Compound	System	Theory	Remark	Result
pristine Ag(111)	ordered monolayer of the thiol C18H38S (R-SH → RS* + ½ H2, R = octadecyl), 3.97 molecules per nm², 2 per cell	r2SCAN+rVV10 on rev-vdW-DF2 geometries	this kind of calculation missed its lab check; without the metal adatoms that real thiolates bind; such changes were mostly too negative	overlayer-induced change in work function ΔW -0.70 eV
amorphous SiO₂ with free OH at a surface density of 1.4 groups/nm²	recoil ejection of OH from the surface, kick along the outward normal to the group OH as a whole, which has 1 O-Si bond to the surface and whose O lies 0.11 Å below the highest atom, 1.45 nm² cell at 0 K, one trajectory after a recoil of 8.042 eV	r2SCAN molecular dynamics	a learned potential made the glass	highest force resisting detachment of OH from the surface 4.13 eV/Å; OH rise at max. force 0.89 angstrom; θ of ejected OH (from the normal, on clearing the surface) 61 deg; surface-parallel component of the OH translational energy at escape 0.61 eV; rovibrational kinetic energy of OH as it clears the surface 0.01 eV; instantaneous kinetic energy of the substrate atoms as the OH breaks clear 0.52 eV
reaction Mo((CH3)3CN)2Cl2(g) + 1/2 N2H4(g) → Mo(s) + 2 CH3C(CH2)CH3(g) + H2(g) + 3/2 N2(g) + 2 HCl(g)	-	optB88-vdW//rev-vdW-DF2	this method missed its lab check, putting depositions too far uphill	reaction energy without zero-point or thermal corrections 2.94 eV; Gibbs free energy of reaction at 200 °C and 1 bar partial pressure of each gas -1.16 eV; Gibbs free energy of reaction at 300 °C and 1 bar partial pressure of each gas -1.88 eV; Gibbs free energy of reaction at 400 °C and 1 bar partial pressure of each gas -2.60 eV
reaction CN* → C* + N* on Ir(111) precovered with 7.8 CH per nm²	1.03 nm² cell	harmonic transition-state theory on RPBE//rev-vdW-DF2	the barrier may be too high, as the path starts above the reactants' lowest state	decadic logarithm of the forward rate coefficient in s⁻¹ at 200 °C -23.6; decadic logarithm of the forward rate coefficient in s⁻¹ at 300 °C -17.4; decadic logarithm of the forward rate coefficient in s⁻¹ at 400 °C -13.0; log10 kb (s⁻¹ per site, unit coverages) at 300 °C -3.4
the gas-phase abstraction Rh(EtCp)(chd) + H → Rh(cyclo[C(CH2CH2)CHCHCHCH])(chd) + H2	chd: 1,3-cyclohexadiene	transition-state theory with Eckart tunneling on r2SCAN-D4//ωB97X-D3(BJ)	not checked against measurements; the pair may be trapped as a complex	log10(k∞/cm³ molecule⁻¹ s⁻¹) at 100 °C -12.2; log10(k∞/cm³ molecule⁻¹ s⁻¹) at 200 °C -11.9; log10(k∞/cm³ molecule⁻¹ s⁻¹) at 300 °C -11.7; log10(k∞/cm³ molecule⁻¹ s⁻¹) at 400 °C -11.5
perovskite SrTiO₃ with 1 Sr replaced by Ba in a supercell of 4 formula units	(001) film clamped to the lattice of SrRuO3, space group Pm, pseudocubic axes a ≤ b, single domain at 0 K and fixed strain	DFT (PBEsol)	the same calculation in r2SCAN+rVV10 missed its lab check; for one orientation of the dopants; the cell is polar, so this may be a frozen ferroelectric's response; omits the quantum motion that keeps real SrTiO3 non-polar	average static dielectric constant 570; static out-of-plane permittivity 84.6; static k-value in the a direction 820; b-axis static dielectric constant 820; static dielectric constant along c 84.5
amorphous Si₃N₄ with 4.3×10¹⁴ cm⁻² NH₂ and 4.3×10¹⁴ cm⁻² NH	H2 adsorbed on a full inhibitor layer of butanoic acid (bound by nPrCOOH + NH2* → C4H7O2* + NH3; 4.3 per nm²), 1.16 nm² cell, gas at 10 Pa	transition-state theory on ωB97M-V//r2SCAN+rVV10	r2SCAN+rVV10 missed its lab check on layers' densities and losses; one patch of a glass that a learned potential made; the slab has a lower form	log10 θ_mol,eq (fractional, non-reactive) at 250 °C -7.5
polar orthorhombic (Pca21) Hf0.5Zr0.5O2 with Er on 6.25% of the cation sites and compensating vacancies on 1.56% of the O sites	stress-free, one quasi-random Hf15Zr15Er2O63 cell, uniform polarization reversal through the tetragonal structure	HSE06 on r2SCAN+rVV10 geometries	not checked against measurements	barrier height for polarization switching 44.7 meV per formula unit
non-crystalline In–Ga–Zn oxide with [In]:[Ga]:[Zn] = 1:1:4	H atom (neighbours Zn at 1.75 Å (which has 3 O), In at 1.93 Å (5 O); nearest O at 2.81 and 2.90 Å) at an O vacancy holding one H (charge +1; as H on metal; the missing O was bonded to 1 In and 2 Zn; nearest metals Zn at 1.8 Å, In at 2.0 Å, Zn at 3.0 Å, Zn at 3.1 Å and Ga at 3.1 Å)	DFT (r2SCAN)	such values missed their lab check, which had only other elements; a learned potential made the glass	²H NMR quadrupolar coupling parameter C_Q 0.061 MHz; quadrupolar asymmetry 0.11
non-crystalline In–Ga–Zn oxide with [In]:[Ga]:[Zn] = 5:1:6	Zn atom (bonded to 5 O; 3.93 Å from the defect) at interstitial H (charge -1; as a hydroxyl; nearest metals Zn at 2.4 Å, Ga at 2.5 Å, Zn at 2.6 Å, In at 2.8 Å and In at 3.0 Å)	HSE06 on r2SCAN geometries	such values missed their lab check; a learned potential made the glass; it may ionize in a larger cell; metals trap two of the electrons, and in HSE06 such forms are almost never as stable as charge +1	C_Q(⁶⁷Zn) -14.3 MHz
Si(100)-(2×1):F with F–Si–Si–F dimers	O atom (in C2H4O2; bonded to H and C) of reacted acetic acid (inserted into a surface Si-Si bond), coverage 0.85 per nm²	HSE06 ΔSCF on r2SCAN+rVV10 geometries	other products may be lower	O 1s BE (vs. E_vac of the adsorbate-free surface, one-point calibration to experiment) 539.19 eV
a free-standing (112) film of 8 cation layers cut from tetragonal (P42/nmc) ZrO2	indexed on a 3.6 × 3.6 × 5.2 Å cell, with 3 HCl taken up on each face per 37 Å² cell	r2SCAN+rVV10	not checked against measurements; it may have no barrier to the lower form; sensitive to the arrangement of H; only metastable	absolute vacuum-level difference between the two surfaces 0.00 eV; IE shift vs. bare film (from bulk Ev, avg. of both faces) 2.53 eV